compound & symmetry & functional & remark & result \\
\hline
AlCdRbBr6 & P312 & r2SCAN-L & doubtful & reciprocal of the direction-averaged inverse hole effective mass 2.339 m0 \\
PdGeS4 & C2/m & rVV10 & - & reciprocal of the direction-averaged inverse hole effective mass 0.473 m0; G_H 26.32 GPa; modulus of elasticity (Hill average) 66.75 GPa; polycrystalline Poisson's ratio ν (Hill average) 0.268 \\
BeBiO3 & R3 & MS0 & - & reciprocal of the direction-averaged inverse hole effective mass 2.054 m0 \\
NaK2AsBr2Cl4 & I4/mmm & PBEsol & doubtful: two programs disagree under PBEsol & reciprocal of the direction-averaged inverse hole effective mass 2.504 m0 \\
IrLiTe2 & P-3m1 & r2SCAN & - & reciprocal of the direction-averaged inverse hole effective mass 0.329 m0 \\
Zn4MgS5 & R3m & r2SCAN+rVV10 & - & reciprocal of the direction-averaged inverse hole effective mass 0.493 m0 \\
CdCaSe2 & R-3m & PBEsol+D3(BJ) & - & reciprocal of the direction-averaged inverse hole effective mass 0.384 m0 \\
GeGaSbSe & P3m1 & r2SCAN+rVV10 & - & reciprocal of the direction-averaged inverse hole effective mass 0.235 m0 \\
ScAgSe2 & I-42d & AM05 & - & reciprocal of the direction-averaged inverse hole effective mass 1.201 m0 \\
barium tetrafluorostannate & Amm2 & r2SCAN+rVV10 & - & reciprocal of the direction-averaged inverse hole effective mass 1.867 m0 \\
Mg4SeO3 & Pm-3m & TASK & - & reciprocal of the direction-averaged inverse hole effective mass 0.762 m0 \\
Nb2KCsO6 & R3m & PBEsol & doubtful & reciprocal of the direction-averaged inverse hole effective mass 1.837 m0 \\